Calculated properties

With r²SCAN, we obtain for Ca2AuAs2 in C2/m an electrons per atom (filled shells, Au 5d) of 9.7, a band centre from the Fermi level (filled shells, Au 5d) of -5.66 eV, an electrons per atom (filled shells, As 4s) of 1.8, a band centre from the Fermi level (filled shells, As 4s) of -11.31 eV, an electrons per atom (filled shells, As 4p) of 4.4 and a band centre from the Fermi level (filled shells, As 4p) of -3.12 eV. With r²SCAN+rVV10, we obtain for C8H14Cl5InN6O3 in P-1 an electrons per atom (filled shells, O 2p) of 4.7, a band centre from the valence band top (filled shells, O 2p) of -3.74 eV, an electrons per atom (filled shells, N 2p) of 3.6, a band centre from the valence band top (filled shells, N 2p) of -5.86 eV, an electrons per atom (filled shells, H 1s) of 0.5 and a band centre from the valence band top (filled shells, H 1s) of -6.98 eV.